- Pca2₁ Hf0.5Zr0.5O2 with 6.25% Al on cation sites, compensated by vacancies on 1.56% of O sites, epitaxially strained to the (111) plane of the polar phase at -2% biaxial strain, in its own lowest-energy orientation, single Hf15Zr15Al2O63 SQS: DFT-r2SCAN (remark: not checked against measurements; the best-oriented polar phase is strongly distorted) calculated energy band gap (counting any defect levels) 4.13 eV
- cerium-doped ZrO2, monoclinic P21/c polymorph, 6.25% cation-site doping, epitaxially strained to the (001) plane of the polar phase at +1% biaxial strain, in its own lowest-energy orientation, single Zr30Ce2O64 SQS: HSE06 on r²SCAN+rVV10 geometries (remark: not checked against measurements) calculated energy band gap (counting any defect levels) 4.10 eV
- polar orthorhombic (Pca21) HfO2 with La on 12.5% of the cation sites and Nb on 12.5% of the cation sites, stress-free, one quasi-random Hf24La4Nb4O64 cell, lowest unconstrained path found for polarization reversal in 32 formula units: HSE06 on r²SCAN+rVV10 geometries calculated energy band gap (at the transition state) 4.62 eV
- (In, Ta) co-doped monoclinic HfO2 (P21/c) with 12.5% In and 12.5% Ta on the cation sites, cell and ions relaxed to zero stress, single Hf24In4Ta4O64 SQS cell: HSE06 on r²SCAN+rVV10 geometries (remark: not checked against measurements) calculated energy band gap (counting any defect levels) 5.01 eV
- (Ga + Ta)-doped rutile TiO2 (8-f.u. cell, Ti sites substituted with 4 Ga and 4 Ta), space group P-421m, lowest-energy configuration sampled, fully relaxed at zero pressure: HSE06 on r²SCAN+rVV10 geometries (remark: not checked against measurements) calculated energy band gap 4.04 eV
- layered hexagonal (held flat) ZnO with Mg on 25% of the cation sites, stress-free, one quasi-random Zn36Mg12O48 cell: DFT-r2SCAN (remark: the same calculation in HSE06 missed its lab check) calculated energy band gap (counting any defect levels) 1.82 eV
- LaAlO3 (perovskite), I4/mcm phase, (001) film, biaxial strain of -1%: DD-PBE0 on r²SCAN+rVV10 geometries (remark: not checked against measurements) calculated energy band gap 5.19 eV
- zinc blende GaN co-doped with 8.33% Zn and 8.33% Hf on the cation sites, cell and ions relaxed to zero stress, single Ga40Zn4Hf4N48 SQS cell: HSE06 on r²SCAN+rVV10 geometries (remark: this method missed its lab check) calculated energy band gap (counting any defect levels) 2.59 eV
- Al0.75Sc0.25N, layered hexagonal, buckling suppressed by constraint, cation-site dopants Ca (4.17%) and Zr (4.17%), cell and ions relaxed to zero stress, single Al32Sc12Zr2Ca2N48 SQS cell: HSE06 on r²SCAN+rVV10 geometries (remark: this method missed its lab check) calculated energy band gap (counting any defect levels) 2.80 eV
- rutile-structured TiO2 with Ga-for-Ti and Cl-for-O substitutions (1 and 1, respectively, per 8-f.u. supercell), lowest-energy config. found, stress = 0, SG Cm: HSE06 on r²SCAN+rVV10 geometries (remark: not checked against measurements) calculated energy band gap 3.68 eV
- rock salt AlN with Si on 18.8% of the cation sites and compensating vacancies on 6.25% of the cation sites, stress-free, one quasi-random Al36Si9N48 cell: DFT (LDA) (remark: the same calculation in HSE06 missed its lab check) calculated energy band gap (counting any defect levels) 3.71 eV
- TiO2 in its anatase form, C2/c phase, (112) film, biaxial strain of -0.5%: DD-PBE0 on r²SCAN+rVV10 geometries (remark: not checked against measurements) calculated energy band gap 3.49 eV